Calculated properties

formula; case; method; normal kinetic energy of SiF₂ at 14.33 fs [eV]; normal kinetic energy of SiF₂ at 28.68 fs [eV]; normal kinetic energy of SiF₂ at 48.59 fs [eV]; normal kinetic energy of SiF₂ at 87.82 fs [eV]; normal kinetic energy of SiF₂ at 149.93 fs [eV]; normal kinetic energy of SiF₂ at 198.97 fs [eV]
initially bare Si(100), with buckled dimers (p(2×2)), then modified (added F: 10.2 per nm²); recoil ejection of SiF2 from the surface, kick along the outward normal to the group SiF2 as a whole, which has 2 Si-Si bonds to the surface and whose Si lies 1.49 Å below the highest atom, 1.18 nm² cell at 0 K, one trajectory after a recoil of 5.413 eV; r2SCAN molecular dynamics; 4.49; 2.99; 1.39; 0.22; 0.32; 0.40